bare copper(111), reaction Co(CO)3(NO) → Co(CO)2(NO)* + CO* at a full inhibitor layer of butanethiol (bound by BuSH → C4H9S* + ½ H2; 6.1 per nm²), less one molecule per cell,, 1.48 nm² cell
functional: r2SCAN+rVV10
remark: the inhibitors move aside, over an unknown barrier
transition-state Co–C distance (reacting atoms): 2.36 Å
transition-state C–Cu distance (reacting atoms): 1.87 Å